Simulation summary

SnGeSi2O8 (space group P3m1)
functional: MACE-MPA-0 (machine-learned potential)
lowest optical phonon at the zone centre (negative if imaginary): -184.8 cm⁻¹

Ga2ScAlO6 (space group R-3)
functional: MACE-MPA-0 (machine-learned potential)
lowest optical phonon at the zone centre (negative if imaginary): 121.1 cm⁻¹

RbKAu2 (space group Fm-3m)
functional: DFT (PBEsol)
lowest optical phonon at the zone centre (negative if imaginary): 31.22 cm⁻¹

AlGa5N6 (space group P-6m2)
functional: GFN1-xTB (tight binding)
remark: doubtful: it relaxed to a cell whose proportions differ from the given one's by over 8%
lowest optical phonon at the zone centre (negative if imaginary): -46.89 cm⁻¹